Calculated properties

[r2SCANh] monoclinic Mo11Zn12TeO48 in #5: E_f = -1.9 eV atom⁻¹
[DFT (r2SCAN)] triclinic titanium tin oxide Ti4SnO10 in #2: ρ = 4.83 g cm⁻³, energy above the lowest-energy combination of other phases = 30 meV/atom, cohesive energy = 6.36 eV atom⁻¹